Compound; Space group; Functional; Result
HgLi₂GeS₂Te₂; No. 5; LC-ωPBE; calculated band gap 6.58 eV
FeInBaF₆; No. 156; PBEsol; maximum local spin moment 3.992 Bohr magnetons